DFT results

non-crystalline InGaZnO$_4$, O atom (neighbours Ga at 1.85 Å (which has 4 O), Ga at 1.85 Å (4 O), In at 2.21 Å (5 O); 3.04 Å from the defect) at an O vacancy (charge +1; the missing O was bonded to 1 In and 3 Zn; nearest metals Zn at 1.9 Å, Zn at 2.1 Å, In at 2.1 Å, Zn at 2.5 Å and Ga at 3.3 Å) | HSE06 on r2SCAN geometries (remark: not checked against measurements; a learned potential made the glass; it may ionize in a larger cell; this form is never the stable one in HSE06) | isotropic hyperfine interaction constant of the ¹⁷O nucleus: -43.1 MHz | principal ¹⁷O hyperfine coupling constant of smallest magnitude: -36.1 MHz | principal ¹⁷O HFCC (middle in magnitude): -36.2 MHz | largest-magnitude principal component of the oxygen-17 hyperfine interaction: -56.9 MHz